DFT results

formula	method	result
ZnGa2O4(100)/Ge(100)	r²SCAN+rVV10 with HSE06 band edges	VBO (ZnGa2O4 relative to Ge) -3.57 eV; CBO (ZnGa2O4 relative to Ge) 0.18 eV
InGaSb2(100) [zincblende (110)]/HfSiO4(101)	r²SCAN+rVV10 with HSE06 band edges	VBO (InGaSb2 relative to HfSiO4) 3.59 eV; CBO (InGaSb2 relative to HfSiO4) -3.59 eV
Ag3PS4(100)/MgWO4(11-1)	r²SCAN+rVV10 with HSE06 band edges	VBO (Ag3PS4 relative to MgWO4) 2.45 eV; CBO (Ag3PS4 relative to MgWO4) -0.06 eV
ZnTe(110)/CoF2(110)	r²SCAN+rVV10 with HSE06 band edges	VBO (ZnTe relative to CoF2) 2.23 eV; CBO (ZnTe relative to CoF2) -0.71 eV
RbBr(100)/RhF3(10-14)	r²SCAN+rVV10 with HSE06 band edges	VBO (RbBr relative to RhF3) -0.63 eV; CBO (RbBr relative to RhF3) 1.53 eV
Ga2AsP(112) [zincblende (110)]/TlSbTe2(10-14)	r²SCAN+rVV10 with HSE06 band edges	VBO (Ga2AsP relative to TlSbTe2) -0.32 eV
I4/mcm BaTe2(112) on F-43m GaAs(110)	r²SCAN+rVV10 with HSE06 band edges	VBO (BaTe2 relative to GaAs) 0.31 eV; CBO (BaTe2 relative to GaAs) 0.09 eV
Sc2Te3(001)/Cs2PtCl6(110)	r²SCAN+rVV10 with HSE06 band edges	VBO (Sc2Te3 relative to Cs2PtCl6) 2.94 eV; CBO (Sc2Te3 relative to Cs2PtCl6) 0.12 eV